{"compound": "LaNdGeS", "space_group": "I4̄m2, #119", "method": "r2SCAN+rVV10", "formation energy [eV/atom]": -1.7}
{"compound": "EuBe3Al2O7", "space_group": "P3m1", "method": "DFT-r2SCAN", "formation energy [eV/atom]": -3.1}
{"compound": "PrB₆", "space_group": "Pm3̄m, #221", "method": "DFT-PBE", "formation energy [eV/atom]": -0.5}
{"compound": "KBF₄", "space_group": "Ama2, #40", "method": "DFT-PBE", "formation energy [eV/atom]": -3.0, "experiment": "KBF4 (Pnma): formation enthalpy = -1887 kJ/mol (single crystal, 298 K, reaction calorimetry)"}
{"compound": "Rb2AsTe3", "space_group": "C2/m", "method": "r2SCAN+rVV10", "formation energy [eV/atom]": -0.6}
{"compound": "sulvanite-type Cu3TaSe4", "space_group": "P-43m", "method": "DFT-r2SCAN", "formation energy [eV/atom]": -0.6}
{"compound": "V₂CrBC₂", "space_group": "Cmcm, #63", "method": "DFT-r2SCAN", "formation energy [eV/atom]": -0.5}
{"compound": "RbNbMo2Te3", "space_group": "P21/m", "method": "DFT-r2SCAN", "formation energy [eV/atom]": -0.6}
{"compound": "B1 KH", "method": "DFT-r2SCAN", "formation energy [eV/atom]": -0.3, "experiment": "formation enthalpy = -57.8 kJ/mol (298 K, standard heat of formation)"}
{"compound": "Fe₃Br₆Cl₂", "space_group": "P1, #1", "method": "DFT-r2SCAN", "formation energy [eV/atom]": -0.8}
{"compound": "MnOs", "space_group": "Pmma, #51", "method": "DFT-r2SCAN", "formation energy [eV/atom]": -0.1}
{"compound": "K₃BiTe₃", "space_group": "P2₁3, #198", "method": "r2SCAN+rVV10", "formation energy [eV/atom]": -0.9}
{"compound": "TaSbO₃", "space_group": "P1̄, #2", "method": "r2SCAN+D4", "formation energy [eV/atom]": -2.3}
{"compound": "Li₂CrReO₆", "space_group": "R3, #146", "method": "r2SCAN+U", "formation energy [eV/atom]": -2.1}
{"compound": "KClO4", "space_group": "P6222", "method": "DFT-PBE", "formation energy [eV/atom]": -0.6, "experiment": "KClO4 (Pnma): formation enthalpy = -432.75 kJ/mol (298 K)"}
{"compound": "Ba₄CdZnP₄", "space_group": "I222, #23", "method": "r2SCAN+rVV10", "formation energy [eV/atom]": -1.1}
{"compound": "BeTe", "space_group": "P3̄m1, #164", "method": "DFT-r2SCAN", "formation energy [eV/atom]": -0.4}
{"compound": "NiTaS₂", "space_group": "Pnma, #62", "system": "ISPIN = 1", "method": "DFT-r2SCAN", "formation energy [eV/atom]": -0.9}
{"compound": "K₂CdAu₂(CN)₆", "space_group": "C2/m, #12", "method": "DFT-r2SCAN", "formation energy [eV/atom]": 0.1}
{"compound": "VOF₂", "space_group": "I4₁, #80", "method": "r2SCAN+U", "formation energy [eV/atom]": -2.7}
{"compound": "Cs₄TeCl₂", "space_group": "P4/mmm, #123", "method": "r2SCAN+rVV10", "formation energy [eV/atom]": -1.8}
{"compound": "KSb₅O₁₂", "space_group": "R3m, #160", "method": "DFT-r2SCAN", "formation energy [eV/atom]": -1.5}
{"compound": "La2TiO4", "space_group": "I4/mmm", "method": "DFT-r2SCAN", "formation energy [eV/atom]": -3.3}
{"compound": "Cs₂CdHfO₄", "space_group": "P2/m, #10", "method": "DFT-r2SCAN", "formation energy [eV/atom]": -2.2}